{"compound": "amorphous In-Ga-Zn oxide (In:Ga:Zn = 1:4:1)", "system": "O atom (bonded to 1 In, 2 Ga and 1 Zn; 2.51 Å from the defect) at an O vacancy holding one H (charge -1; as H on metal; the missing O was bonded to 1 In, 1 Ga and 1 Zn; nearest metals Zn at 2.2 Å, Ga at 2.2 Å, In at 2.5 Å, Ga at 2.8 Å and Zn at 3.1 Å)", "method": "r²SCAN", "remark": "not checked against measurements; a learned potential made the glass; it may ionize in a larger cell; metals trap two of the electrons, and in HSE06 such forms are almost never as stable as charge +1; without the cell's charged background, about 0.2 eV higher per unit of positive charge; with the core hole its sign may differ", "initial-state O 1s binding-energy shift (relative to its element's mean in the defect-free film) [eV]": 0.05, "initial-state O 1s binding-energy shift (relative to the same atom without the defect) [eV]": 0.10}